DFT results

1. SnYF7(001) surface (#14), outermost layer F, subsurface F, F (out of SnF), Sn (out of SnF) and 2 F: r2SCAN outward relaxation of surface F atoms relative to the slab center 0.07 angstrom
2. tetragonal MnCuAs (P4/nmm), (111) surface, ending in As over Mn: r2SCAN directionally averaged tensile surface stress 2.2 N/m
3. InBiO3(110) surface (#15), outermost layer a half-occupied layer of In, subsurface O, from the bulk band edges: r2SCAN CBM depth below vacuum 2.5 eV
4. CdI2-type HfSe2, Br_Se: HSE06 (+/0) donor level above the valence band 1.16 eV, (+/0) donor level below the conduction band 0.01 eV